Computed values

monoclinic B2 F8 V1 (C2/c)
functional: r²SCAN+U
electrons per atom (filled shells, V 3d): 3.4
band centre from the valence band top (filled shells, V 3d): -0.50 eV
electrons per atom (filled shells, B 2p): 0.8
band centre from the valence band top (filled shells, B 2p): -8.63 eV
electrons per atom (filled shells, F 2p): 5.5
band centre from the valence band top (filled shells, F 2p): -6.39 eV

monoclinic Co1 Y2 (C2/m)
functional: r2SCAN meta-GGA
electrons per atom (filled shells, Y 4d): 2.1
band centre from the Fermi level (filled shells, Y 4d): -1.44 eV
electrons per atom (filled shells, Co 3d): 7.9
band centre from the Fermi level (filled shells, Co 3d): -1.89 eV